Calculated properties

With r²SCAN on r²SCAN+rVV10 geometries, we obtain for a Ni atom (bonded to 6 C, and to Si and Co of the surface) of intact adsorbed NiCp2 on clean CoSi2(111) surface with Si–Co–Si trilayer termination (adsorbed at an areal density of 0.91/nm²) (remark: partly dissociated, with a bond stretched by over 18%) an initial-state Bader charge of Ni (no core hole) of 0.35 e, a Ni Bader charge (core-hole state, incl. hole charge) of 0.48 e and a gain in QTAIM electron population of the adsorbate due to the core hole (exaggerates the charge transfer) of 0.94.

Calculations on an O atom (bonded to 4 In; 2.98 Å from the defect) at an O vacancy holding two H (charge +2; as one H on metal and a hydroxyl; the missing O was bonded to 2 In and 1 Zn; nearest metals Zn at 1.9 Å, In at 2.3 Å, In at 2.5 Å, Zn at 2.7 Å and In at 3.4 Å) in indium zinc oxide (amorphous, 5 In per 1 Zn) with r²SCAN (remark: such values missed their lab check; a learned potential made the glass) yield a ¹⁷O C_Q of -2.39 MHz and an EFG asymmetry parameter η of 0.34.

Calculations on neutral Si–O bond hydrolysis in Si(OH)2F–OSiH3 (SiO2 cluster model) in water (A-type (associative) path, +1 explicit H2O, neat water) with PBE0-D3(BJ)/SMD//B3LYP-D4 (remark: this method missed its lab check; in ωB97M-V/SMD it lies below a neighboring minimum, so is no barrier from that side) yield a ΔG(TS3, Si–O cleavage) vs. separated reactants at 25 °C of 52.6 kJ mol⁻¹.

With DD-r²SCAN, we obtain for Os_Al in wurtzite AlN (overall spin moment 0 μB when the defect charge is +1, 1 μB when it is 0) (remark: such values missed their lab check) a reorganization energy in charge state +1, from the optimized geometry of charge state 0 of 0.83 eV, a Huang–Rhys factor in charge state +1, starting from the geometry of charge state 0 of 14, an accepting-mode phonon energy ħΩ for charge state +1, along the +1/0 configuration coordinate of 52 meV, a reorganization energy in charge state 0, from the optimized geometry of charge state +1 of 0.80 eV, a Huang–Rhys factor in charge state 0, starting from the geometry of charge state +1 of 14 and an accepting-mode phonon energy ħΩ for charge state 0, along the +1/0 configuration coordinate of 50 meV.

Calculations on a Zn atom (bonded to 4 O; 3.76 Å from the defect) at an O vacancy (charge +2; the missing O was bonded to 1 Ga and 3 Zn; nearest metals Zn at 2.1 Å, Zn at 2.3 Å, Ga at 2.9 Å, Zn at 2.9 Å and Zn at 3.4 Å) in amorphous InGaZnO_x (In/Ga/Zn molar ratio 1/1/2) with r²SCAN (remark: not checked against measurements; a learned potential made the glass; without the cell's charged background, about 0.2 eV higher per unit of positive charge; with the core hole its sign may differ) yield an initial-state Zn 1s binding energy relative to the average for zinc in the defect-free film of -0.34 eV and a Zn 1s BE shift (initial state only, same atom, defective minus pristine) of 0.00 eV.

Calculations on Si_i in α-Al2O3 (R-3c) (q = +2) with r²SCAN yield a separation between the silicon atom and each of its 3 nearest oxygen atoms of 1.66 Å, a radial force constant k_r between Si and each of its 3 nearest O neighbours of 21.3 eV/Å², a nearest-neighbor Si–Al distance of 2.19 Å and a Si–Al stretching force constant for the nearest Al atom of 19.5 eV/Å².

Calculations on Ge diffusing by the vacancy mechanism in MoP (P-6m2) (Mo-site substitutional–vacancy pair, vacancy also on the Mo site) with r²SCAN (remark: a structure wasn't relaxed in its final electronic state) yield a germanium Bader net charge in the minimum-energy state of 0.65 e, a local magnetic moment on Ge in the most stable configuration of 0 μ_B, a defect-induced volume change upon relaxation, lowest-energy state of 5.6 Å3, a shortest Ge-P distance in the lowest-energy state of 2.23 Å and a shortest Ge-Mo distance in the lowest-energy state of 2.43 Å.

Calculations on the etch step (*Si)2(*SiF)SiF + F2(g) → (*Si)2SiF2 + *SiF2 (F2 breaking the Si-Si dimer bond; doped with As; As in place of a subsurface Si, two bonds from the site) on fluorine-passivated Si(100)-2×1 surface with one fluorine atom on each dimer atom (simulation box with 1.18 nm² in-plane area) with HSE06-D3(BJ)//r²SCAN+rVV10 (remark: not checked against measurements; a state is metallic, and so sensitive to the k-mesh; for very heavy doping, and the dopant's effect is uncertain by about 0.1 eV; its electronic state is in doubt) yield a reaction energy ΔE_r (product relative to isolated reactants) of -8.09 eV.

Calculations on TS(WO2Cl2 + GeH4 → W(GeH3O)(OH)Cl2, gas-phase addition) (singlet PES) with ωB97X-D3(BJ) yield a breaking H–Ge bond length of 1.99 Å, a Mayer bond order of the breaking H–Ge bond of 0.31, a bond-forming H···O distance of 1.09 Å, a Mayer bond order of the developing hydrogen–oxygen bond of 0.67, a bond-forming Ge···O distance of 2.11 Å and a Mayer bond order of the developing germanium–oxygen bond of 0.52.

With r²SCAN on r²SCAN+rVV10 geometries, we obtain for a C atom (in C2H6Ga; bonded to 3 H and Ga; one of 2 alike) of the adsorbed product of the step O-H* + GaMe3 → O-GaMe2* + CH4 on hydroxyl-covered m-HfO2(-111) with terminal OH at 2.3/nm², bridging OH at 2.3/nm² and H2O at 2.3/nm² (adsorbed at an areal density of 0.76/nm²) (remark: the product may have lower forms) an initial-state Bader charge of C (no core hole) of -0.39 e, a C Bader charge (core-hole state, incl. hole charge) of -1.19 e, a gain in QTAIM electron population of the adsorbate due to the core hole (exaggerates the charge transfer) of 0.13 and a spread of the C 1s initial-state shifts across like atoms (highest minus lowest) of 0.21 eV.

With r²SCAN, we obtain for interstitial vanadium (V, which isn't a vacancy) in zinc-blende SiGe (F-43m) (an ordered alloy, in the lowest form on its migration path) (remark: not checked against measurements) a relaxation volume of the defect with charge 0 of 3.9 Å3.

With one-shot HSE06 on r²SCAN+rVV10 orbitals and geometries, we obtain for a freestanding rutile-type GeO2 (P42/mnm) nanosheet with (110) faces and a thickness of 6 cation layers (1 Hf (on Ge) per 36 Å² 2×1 cell, clean faces, dopants in the first cation layer) (remark: the same calculation in r2SCAN+rVV10 missed its lab check) a segregation energy from the film's middle (negative if favorable) of -0.232 eV per Hf.

With binary-encounter-Bethe (BEB) theory on G0W0 levels//ωB97X-D3(BJ), we obtain for gaseous SbO(OH) (name: hydroxooxoantimony) (remark: this method missed its lab check) a maximum total electron-impact ionization cross section of 7.95 Å².

With binary-encounter-Bethe (BEB) theory on G0W0 levels//ωB97X-D3(BJ), we obtain for gaseous Nb(O)H(OiPr)2 (name: hydridodiisopropoxooxoniobium) (remark: not checked against measurements) a total EI cross section (12 eV) of 0.459 Å², a total EI cross section (15 eV) of 2.92 Å², a total EI cross section (20 eV) of 8.82 Å², a total EI cross section (30 eV) of 17.5 Å², a total EI cross section (50 eV) of 25.0 Å² and a total EI cross section (70 eV) of 27.0 Å².

Calculations on Zr(CH3)2(ads) → Zr(CH2)(CH3)(ads) + H(ads) on Al-terminated D023-ZrAl3(110) with rev-vdW-DF2 (remark: this method missed its lab check; the barrier may be too low, as DFT didn't follow the whole path) yield an activation energy from the adsorbed reactant of 0.91 eV.

With G0W0@ωB97X-D3(BJ)//ωB97X-D3(BJ), we obtain for gaseous Rh(iPr-amd)(C2H4) (name: (N,N'-diisopropylacetamidinato)(ethylene)rhodium) (remark: not checked against measurements) a binding energy of occupied level 7, counted from the highest, with levels of like energy grouped of 11.2 eV, a binding energy of occupied level 8, counted from the highest, with levels of like energy grouped of 11.4 eV, a binding energy of occupied level 9, counted from the highest, with levels of like energy grouped of 12.2 eV, a binding energy of occupied level 10, counted from the highest, with levels of like energy grouped of 12.3 eV, a binding energy of occupied level 11, counted from the highest, with levels of like energy grouped of 12.6 eV and a binding energy of occupied level 12, counted from the highest, with levels of like energy grouped of 12.8 eV.